Calculated properties

compound, space group, system, theory, result, experiment
LuIrB4, Pbam, -, DFT-r2SCAN, ρ_calc 11.43 g/cc; formation energy ΔE_cp relative to the most competing phases -37 meV/atom; E_coh per atom 6.68 eV/atom; N(E_F) 0.18 per eV per atom, -
TaO2(NO3), Cmme, -, r²SCAN+rVV10, ρ_calc 3.94 g/cc; formation energy ΔE_cp relative to the most competing phases 140 meV/atom; E_coh per atom 5.44 eV/atom, -
K2NiP, Cmcm, -, DFT-r2SCAN, ρ_calc 2.74 g/cc; formation energy ΔE_cp relative to the most competing phases 48 meV/atom; N(E_F) 0.26 per eV per atom, -
Ag2TiSnO6, Pmmn, -, r²SCAN+rVV10, ρ_calc 7.01 g/cc; formation energy ΔE_cp relative to the most competing phases 52 meV/atom; E_coh per atom 4.80 eV/atom, -
TaW2N5, Cmcm, -, DFT-r2SCAN, ρ_calc 10.42 g/cc; formation energy ΔE_cp relative to the most competing phases 136 meV/atom; E_coh per atom 6.62 eV/atom; N(E_F) 0.35 per eV per atom, -
Th2SbON, P3m1, -, r²SCAN+rVV10, ρ_calc 9.54 g/cc; formation energy ΔE_cp relative to the most competing phases 145 meV/atom; E_coh per atom 6.98 eV/atom, "Th2SbON ((Na0.25Bi0.75)2O2Cl type, I4/mmm): density 9.76 g/cm³ (oxygen saturated, X-ray density)"
Zn2InNbN4, Pc, -, DFT-r2SCAN, ρ_calc 6.18 g/cc; E_coh per atom 4.36 eV/atom, -
Cu2HgSn2O4, Pm, -, r²SCAN+rVV10, ρ_calc 8.63 g/cc; formation energy ΔE_cp relative to the most competing phases 60 meV/atom; E_coh per atom 4.28 eV/atom; N(E_F) 0.09 per eV per atom, -
Ni11S24, P2/m, -, DFT-r2SCAN, ρ_calc 4.23 g/cc; formation energy ΔE_cp relative to the most competing phases 20 meV/atom; E_coh per atom 3.87 eV/atom; N(E_F) 0.12 per eV per atom, -
MnCo20Al2B7, Fm-3m, -, DFT-r2SCAN, ρ_calc 7.94 g/cc; formation energy ΔE_cp relative to the most competing phases 44 meV/atom; E_coh per atom 5.12 eV/atom; N(E_F) 0.45 per eV per atom, -
MgCN2, R-3m, -, r²SCAN+rVV10, ρ_calc 2.48 g/cc; formation energy ΔE_cp relative to the most competing phases -324 meV/atom; E_coh per atom 5.57 eV/atom, -
CuGaO3, C2/c, -, DFT-r2SCAN, ρ_calc 5.53 g/cc; formation energy ΔE_cp relative to the most competing phases 41 meV/atom; E_coh per atom 4.37 eV/atom, -
Nb6C, C2/m, -, DFT-r2SCAN, ρ_calc 8.25 g/cc; formation energy ΔE_cp relative to the most competing phases 31 meV/atom; E_coh per atom 6.82 eV/atom; N(E_F) 0.98 per eV per atom, -
TiTa2AgZnSn2Ge, Pbcm, -, DFT-r2SCAN, ρ_calc 9.92 g/cc; formation energy ΔE_cp relative to the most competing phases 68 meV/atom; E_coh per atom 4.61 eV/atom; N(E_F) 0.43 per eV per atom, -
Mn2MoO6, P-31m, -, r²SCAN+U, ρ_calc 5.39 g/cc; formation energy ΔE_cp relative to the most competing phases 77 meV/atom, -
CaCoH3, Pm-3m, -, DFT-r2SCAN, ρ_calc 3.87 g/cc; formation energy ΔE_cp relative to the most competing phases 5 meV/atom; E_coh per atom 3.28 eV/atom, -
Ni2Be17, R-3m, -, DFT-r2SCAN, ρ_calc 2.87 g/cc; formation energy ΔE_cp relative to the most competing phases 111 meV/atom; E_coh per atom 3.93 eV/atom; N(E_F) 0.11 per eV per atom, -
LaNiPdCu, Pmma, -, r²SCAN+rVV10, ρ_calc 8.88 g/cc; E_coh per atom 4.87 eV/atom; N(E_F) 0.418 per eV per atom, -
Ta5B2As, I4/mcm, -, DFT-r2SCAN, ρ_calc 14.79 g/cc; formation energy ΔE_cp relative to the most competing phases -52 meV/atom; E_coh per atom 7.58 eV/atom; N(E_F) 0.20 per eV per atom, -
SrFeN2, P2_1/c, -, DFT-r2SCAN, ρ_calc 4.94 g/cc; E_coh per atom 4.57 eV/atom, -
In2B, R-3m, -, DFT-r2SCAN, ρ_calc 6.33 g/cc; E_coh per atom 3.58 eV/atom; N(E_F) 0.30 per eV per atom, -
Li2NbF6, P-31m, -, DFT-r2SCAN, ρ_calc 3.79 g/cc; formation energy ΔE_cp relative to the most competing phases 2 meV/atom; E_coh per atom 4.91 eV/atom, -
HfSnTe3, Pnma, -, DFT-r2SCAN, ρ_calc 6.54 g/cc; E_coh per atom 3.98 eV/atom, -
C4Sb, C2/m, -, r²SCAN+rVV10, ρ_calc 3.65 g/cc; E_coh per atom 6.35 eV/atom, -
MnFeBO4, Pnma, -, r²SCAN+U, ρ_calc 4.61 g/cc, -
SrZr2O5, P2/m, spin-restricted, DFT-r2SCAN, ρ_calc 4.81 g/cc; E_coh per atom 6.81 eV/atom; N(E_F) 0.188 per eV per atom, -
CaZrAs, I4/mmm, -, DFT-r2SCAN, ρ_calc 4.91 g/cc; E_coh per atom 4.57 eV/atom; N(E_F) 0.668 per eV per atom, -
MgGaAt5, P-1, -, r²SCAN+rVV10, ρ_calc 6.30 g/cc; formation energy ΔE_cp relative to the most competing phases 41 meV/atom, -
Nb2Mn, P4_2/mnm, -, DFT-r2SCAN, ρ_calc 8.03 g/cc; formation energy ΔE_cp relative to the most competing phases -2 meV/atom; E_coh per atom 5.39 eV/atom; N(E_F) 0.80 per eV per atom, -
ZnMo2O5, P21/c, -, DFT-r2SCAN, ρ_calc 6.28 g/cc; formation energy ΔE_cp relative to the most competing phases 60 meV/atom; E_coh per atom 5.32 eV/atom; N(E_F) 0.12 per eV per atom, -
RbSr2AsI2, P6_3/mmc, -, DFT-r2SCAN, ρ_calc 4.10 g/cc; formation energy ΔE_cp relative to the most competing phases 22 meV/atom; E_coh per atom 3.31 eV/atom, -
Mn3ZrS5, Cmcm, -, r²SCAN+rVV10, ρ_calc 4.25 g/cc; formation energy ΔE_cp relative to the most competing phases 40 meV/atom; E_coh per atom 4.82 eV/atom, -